Computed values

Compound	System	Method	Remark	Result
Hf0.5Zr0.5O2 in the polar orthorhombic Pca2_1 structure with Al replacing 6.25% and Sc replacing 6.25% of the cations, charge-balanced by vacancies on 3.12% of the O sites	stress-free, single Hf14Zr14Al2Sc2O62 special quasirandom structure, collective polarization reversal through the nonpolar tetragonal intermediate	r2SCAN	not checked against measurements; a more distorted form of the stress-free polar phase is lower	energy of the switched state relative to the initial state, with the dopant sites unchanged 42.7 meV per formula unit; spontaneous polarization P_s (half the switched charge along c) 41.2 μC/cm2
amorphous In-Ga oxide (In:Ga = 3:1)	Ga atom (bonded to 4 O; 3.91 Å from the defect) at an O vacancy (charge 0; the missing O was bonded to 4 In; nearest metals In at 1.8 Å, In at 2.2 Å, In at 2.3 Å, In at 2.4 Å and Ga at 3.6 Å)	HSE06 on r2SCAN geometries	such values missed their lab check; a learned potential made the glass	nuclear quadrupole coupling constant C_Q of ⁷¹Ga 18.8 MHz